DFT results

At the r2SCAN + SOC level, Al2SbP in P-4m2 (remark: The undoped crystal's own electrons and holes change the coefficient by 10 μV/K or more up to 10¹⁸ per cm³ at 900 K, and the second set's often at heavier doping and lower temperature too. Those values hang on the gap, and on giving electrons and holes the same relaxation time. r2SCAN usually makes a gap too narrow. HSE06 gives these bands a gap of 1.05 eV) shows an undoped Seebeck coefficient at 600 K in the density-of-states scattering model of -178 μV/K and an undoped Seebeck coefficient at 900 K in the density-of-states scattering model of -221 μV/K.
According to HSE06 + SOC, rhombohedral AgSbTe2 has an undoped Seebeck coefficient at 300 K in the density-of-states scattering model of -34 μV/K, an undoped Seebeck coefficient at 600 K in the density-of-states scattering model of -45 μV/K and an undoped Seebeck coefficient at 900 K in the density-of-states scattering model of -44 μV/K.
At the r2SCAN + SOC level, monoclinic CuP2 in P21/c (remark: The undoped crystal's own electrons and holes change the coefficient by 10 μV/K or more up to 10¹⁸ per cm³ at 900 K, and the second set's often at heavier doping and lower temperature too. Those values hang on the gap, and on giving electrons and holes the same relaxation time. r2SCAN usually makes a gap too narrow. HSE06 gives these bands a gap of 1.52 eV) shows an undoped Seebeck coefficient at 600 K in the density-of-states scattering model of -166 μV/K and an undoped Seebeck coefficient at 900 K in the density-of-states scattering model of -108 μV/K.
At the r2SCAN + SOC level, monoclinic Ga2TeSe2 in Cc shows an undoped Seebeck coefficient at 900 K in the density-of-states scattering model of -631 μV/K.
At the HSE06 + SOC level, NaBaP in P-62m shows an undoped Seebeck coefficient at 900 K in the density-of-states scattering model of -542 μV/K.
At the r2SCAN + SOC level, Heusler SnTiRu2 (remark: The undoped crystal's own electrons and holes change the coefficient by 10 μV/K or more up to 10¹⁹ per cm³ at 300 K, up to 10¹⁹ at 600 K and up to 10²⁰ at 900 K, and the second set's often at heavier doping and lower temperature too. Those values hang on the gap, and on giving electrons and holes the same relaxation time. HSE06 gives these bands a gap of 0.66 eV) shows an undoped Seebeck coefficient at 300 K in the density-of-states scattering model of 246 μV/K, an undoped Seebeck coefficient at 600 K in the density-of-states scattering model of 143 μV/K and an undoped Seebeck coefficient at 900 K in the density-of-states scattering model of 109 μV/K.
According to r2SCAN + SOC, orthorhombic ZnSrBaP2 in Cmc21 (remark: The undoped crystal's own electrons and holes change the coefficient by 10 μV/K or more up to 10¹⁸ per cm³ at 900 K, and the second set's often at heavier doping and lower temperature too. Those values hang on the gap, and on giving electrons and holes the same relaxation time. r2SCAN usually makes a gap too narrow. HSE06 gives these bands a gap of 1.28 eV) has an undoped Seebeck coefficient at 600 K in the density-of-states scattering model of -369 μV/K and an undoped Seebeck coefficient at 900 K in the density-of-states scattering model of -336 μV/K.
At the r2SCAN + SOC level, rhombohedral AlInO2 in R-3m (remark: The undoped crystal's own electrons and holes change the coefficient by 10 μV/K or more up to 10¹⁸ per cm³ at 300 K, up to 10¹⁹ at 600 K and up to 10¹⁹ at 900 K, and the second set's often at heavier doping and lower temperature too. Those values hang on the gap, and on giving electrons and holes the same relaxation time. r2SCAN usually makes a gap too narrow. HSE06 gives these bands a gap of 0.38 eV) shows an undoped Seebeck coefficient at 300 K in the density-of-states scattering model of 452 μV/K, an undoped Seebeck coefficient at 600 K in the density-of-states scattering model of 263 μV/K and an undoped Seebeck coefficient at 900 K in the density-of-states scattering model of 190 μV/K.
At the r2SCAN + SOC level, orthorhombic AlAuTe2 in Ibam shows an undoped Seebeck coefficient at 600 K in the density-of-states scattering model of -601 μV/K and an undoped Seebeck coefficient at 900 K in the density-of-states scattering model of -434 μV/K.
At the r2SCAN + SOC level, cubic BeCd3Se4 in P-43m shows an undoped Seebeck coefficient at 900 K in the density-of-states scattering model of -837 μV/K.
According to r2SCAN + SOC, tetragonal Ag3SbSe4 in I-42m (remark: The undoped crystal's own electrons and holes change the coefficient by 10 μV/K or more up to 10¹⁹ per cm³ at 300 K, up to 10²⁰ at 600 K and up to 10²⁰ at 900 K, and the second set's often at heavier doping and lower temperature too. Those values, of which some even have their sign reversed, hang on the gap, and on giving electrons and holes the same relaxation time. r2SCAN can close a real gap. HSE06 gives these bands a gap of 0.45 eV) has an undoped Seebeck coefficient at 300 K in the density-of-states scattering model of -37 μV/K, an undoped Seebeck coefficient at 600 K in the density-of-states scattering model of -25 μV/K and an undoped Seebeck coefficient at 900 K in the density-of-states scattering model of -14 μV/K.
According to HSE06 + SOC, tetragonal BiLaOSe2 in P4/nmm has an undoped Seebeck coefficient at 300 K in the density-of-states scattering model of -436 μV/K, an undoped Seebeck coefficient at 600 K in the density-of-states scattering model of -220 μV/K and an undoped Seebeck coefficient at 900 K in the density-of-states scattering model of -167 μV/K.